| Compound | System | Functional | Remark | log10 of the upper limit to the rate constant in s⁻¹ at 300 °C in 100 Pa of N₂ |
|---|---|---|---|---|
| the gas-phase reaction WOI3 → WOI2 + I | - | a collision-limit estimate on PBE0-D3(BJ) with Lindemann falloff | not checked against measurements | -6.9 |
| the gas-phase reaction IrF3 → IrF2 + F | - | a collision-limit estimate on ωB97M-V//PBE0-D3(BJ) with Lindemann falloff | not checked against measurements | -13.8 |
| the gas-phase reaction Mo((CH3)3CN)2(N(CH3)2)2 → Mo(CH3C(CH3)N)((CH3)3CN)(N(CH3)2)2 + CH3 | - | a collision-limit estimate on r²SCAN-D4//PBE0-D3(BJ) with Lindemann falloff | not checked against measurements | -1.7 |
| the gas-phase reaction AlI3 → AlI2 + I | - | a collision-limit estimate on r²SCAN-D4//PBE0-D3(BJ) with Lindemann falloff | not checked against measurements | -14.8 |
| the gas-phase reaction CH2C(NH2)NH2 → CH2CNH2 + NH2 | - | a collision-limit estimate on CCSD(T)//PBE0-D3(BJ) with Lindemann falloff | not checked against measurements | -18.7 |
| gas-phase reaction Pt(CH3)2(cod) → Pt(cyclo[CH2CH2CHCHCH2CHCHCH])(CH3) + CH4 | cod: 1,5-cyclooctadiene | transition-state theory on ωB97M-V//PBE0-D3(BJ) with Lindemann falloff | this method missed its lab check on main-group rates; a bond opens before this saddle, over an unknown barrier | -6.8 |
| the gas-phase reaction Al(C2H5)2(CH3O) → Al(C2H5)(CH3O)(CH2) + CH3 | - | a collision-limit estimate on ωB97M-V//PBE0-D3(BJ) with Lindemann falloff | not checked against measurements | -12.6 |
| gas-phase reaction RuCl4 → RuCl3 + Cl | - | a collision-limit estimate on PBE0-D3(BJ) with Lindemann falloff | not checked against measurements; a ground state's spin is unsure; the products need a change of spin | -6.5 |
| gas-phase reaction Ru(dmbd)(CO)3 → Ru(dmbd)(CO)2 + CO | dmbd: 2,3-dimethylbutadiene | a collision-limit estimate on CCSD(T)//PBE0-D3(BJ) with Lindemann falloff | not checked against measurements | 3.4 |
| the gas-phase reaction AlCpCl2 → AlCl2 + Cp | - | a collision-limit estimate on ωB97M-V//PBE0-D3(BJ) with Lindemann falloff | not checked against measurements | -12.4 |
| gas-phase reaction CH3CH(OH)CH2NCH2 → CH3CHOH + CH2NCH2 | - | a collision-limit estimate on PBE0-D3(BJ) with Lindemann falloff | not checked against measurements | -6.7 |
| gas-phase reaction Ni(tmeda)Cl2 → Ni(tmeda)Cl + Cl | tmeda: tetramethylethylenediamine | a collision-limit estimate on ωB97M(2)//PBE0-D3(BJ) with Lindemann falloff | not checked against measurements; far from the other functionals | -11.4 |
| gas-phase reaction RhF5 → RhF4 + F | - | a collision-limit estimate on r²SCAN-D4//PBE0-D3(BJ) with Lindemann falloff | not checked against measurements | -1.3 |
| gas-phase reaction EtCpH → EtCp + H | EtCpH: 1-ethylcyclopentadiene | a collision-limit estimate on ωB97M-V//PBE0-D3(BJ) with Lindemann falloff | not checked against measurements | -13.6 |
| gas-phase reaction [CH3][N]1[SiH]2[N]([CH3])[C]12[CH3] → [CH3][N]1[Si]2[N]([CH3])[C]12[CH3] + H | - | a collision-limit estimate on r²SCAN-D4//PBE0-D3(BJ) with Lindemann falloff | not checked against measurements | -9.7 |
| the gas-phase reaction Zn(C2H5)(acac) → Zn(C2H5)(CH3) + CH3C(O)CHCO | acac: acetylacetonate | transition-state theory on ωB97M(2)//PBE0-D3(BJ) with Lindemann falloff | the same calculation in ωB97M-V missed its lab check on main-group rates; a bond opens before this saddle, over an unknown barrier | -8.6 |
| gas-phase reaction CH3CH(CH3)NCH2 → CH3CHCH3 + CH2N | - | a collision-limit estimate on ωB97M(2)//PBE0-D3(BJ) with Lindemann falloff | not checked against measurements | -8.7 |
| gas-phase reaction Al(N(CH3)2)(C2H5)2 → Al(N(CH3)2)(C2H5) + C2H5 | - | a collision-limit estimate on r²SCAN-D4//PBE0-D3(BJ) with Lindemann falloff | not checked against measurements | -6.8 |
| gas-phase reaction POF3 → PF2O + F | - | a collision-limit estimate on ωB97M(2)//PBE0-D3(BJ) with Lindemann falloff | not checked against measurements | -36.7 |
| gas-phase reaction WO2F2 → WO2F + F | - | a collision-limit estimate on CCSD(T)//PBE0-D3(BJ) with Lindemann falloff | not checked against measurements | -35.6 |
| gas-phase reaction CH2CHCHCH2 → CH2CHCHCH + H | - | a collision-limit estimate on CCSD(T)//PBE0-D3(BJ) with Lindemann falloff | not checked against measurements | -25.3 |
| gas-phase reaction AlH(CH3)Br → Al(CH3)Br + H | - | a collision-limit estimate on PBE0-D3(BJ) with Lindemann falloff | not checked against measurements | -13.6 |
| the gas-phase reaction Nb(CH3)3Cl2 → Nb(CH3)2Cl2 + CH3 | - | a collision-limit estimate on ωB97M-V//PBE0-D3(BJ) with Lindemann falloff | not checked against measurements | 2.0 |
| gas-phase reaction BHBr2 → BBr2 + H | - | a collision-limit estimate on r²SCAN-D4//PBE0-D3(BJ) with Lindemann falloff | not checked against measurements | -24.5 |
| gas-phase reaction CH2CHCHCCCH2 → CH2CCHCCCH2 + H | - | a collision-limit estimate on CCSD(T)//PBE0-D3(BJ) with Lindemann falloff | not checked against measurements | -17.9 |
| gas-phase reaction WO2Br2 → WO2Br + Br | - | a collision-limit estimate on PBE0-D3(BJ) with Lindemann falloff | not checked against measurements | -18.7 |
| gas-phase reaction Rh2Cl2(CO)4 → Rh2Cl2(CO)3 + CO | - | a collision-limit estimate on CCSD(T)//PBE0-D3(BJ) with Lindemann falloff | not checked against measurements | -0.5 |
| the gas-phase reaction C6H6 → cyclo[CCHCHCHCHCH] + H | - | a collision-limit estimate on PBE0-D3(BJ) with Lindemann falloff | not checked against measurements | -23.9 |
| the gas-phase reaction Ti(N(CH3)2)2Cl2 → Ti(N(CH3)2)2Cl + Cl | - | a collision-limit estimate on r²SCAN-D4//PBE0-D3(BJ) with Lindemann falloff | not checked against measurements | -24.9 |
| gas-phase reaction cyclo[CH(SiH3)CHCHCHCH] → cyclo[C(SiH3)CHCHCHCH] + H | - | a collision-limit estimate on CCSD(T)//PBE0-D3(BJ) with Lindemann falloff | not checked against measurements | -14.7 |
| gas-phase reaction Al(C2H5)2(acac) → Al(C2H5)2 + acac | acac: acetylacetonate | a collision-limit estimate on CCSD(T)//PBE0-D3(BJ) with Lindemann falloff | not checked against measurements | -30.9 |